Simulation summary

compound & symmetry & theory & lowest optical-branch frequency at the BZ center (negative for an imaginary mode) [cm^-1] \\
\hline
MoSe$_{3}$ & P6$_{3}$22 & DFT (PBEsol) & -69.29 \\